Simulation summary

clean Au(111), ordered monolayer of the alcohol C12H26O (R-OH → RO* + ½ H2, R = dodecyl), molecular coverage 5.49 nm⁻², 2 per periodic cell by optB88-vdW on rev-vdW-DF2 geometries (remark: not checked against measurements; noisy by about 0.05 eV; without the herringbone reconstruction) → work function of the unfunctionalized surface 5.49 eV
clean Rh(111), ordered monolayer of the thiol C6H5F9S (R-SH → RS* + ½ H2, R = 1H,1H,2H,2H-perfluorohexyl), molecular coverage 3.22 nm⁻², 2 per periodic cell by optB88-vdW on rev-vdW-DF2 geometries (remark: not checked against measurements; noisy by about 0.05 eV) → work function of the unfunctionalized surface 5.45 eV
clean Ir(111), ordered monolayer of the alcohol C18H38O (R-OH → RO* + ½ H2, R = octadecyl), molecular coverage 3.93 nm⁻², 1 per periodic cell by rev-vdW-DF2 (remark: not checked against measurements) → work function of the unfunctionalized surface 5.78 eV
clean Al(111), ordered monolayer of the amine C4H11N (R-NH2 → RNH2*, R = butyl), molecular coverage 4.84 nm⁻², 1 per periodic cell by r2SCAN+rVV10 on rev-vdW-DF2 geometries (remark: not checked against measurements) → work function of the unfunctionalized surface 4.21 eV
clean Ru(10-10), ordered monolayer of the amine C12H27N (R-NH2 → RNH2*, R = dodecyl), molecular coverage 4.36 nm⁻², 1 per periodic cell by optB88-vdW on rev-vdW-DF2 geometries (remark: not checked against measurements; noisy by about 0.05 eV) → work function of the unfunctionalized surface 5.05 eV
bare WC(0001), ending in W, ordered monolayer of the phosphonic acid C18H39O3P (R-PO(OH)2 → RPO3H* + ½ H2, R = octadecyl), 3.9 molecules per nm², 2 per cell by optB88-vdW on rev-vdW-DF2 geometries (remark: not checked against measurements; noisy by about 0.05 eV) → work function of the unfunctionalized surface 5.10 eV